formula, symmetry, system, theory, density of states N(E) averaged over approximately E_F ± 0.4 eV [states/eV per atom]
tetragonal Ti₄GeSi₇, No. 99, at the lattice parameters of W₄GeSi₇, rev-vdW-DF2, 0.889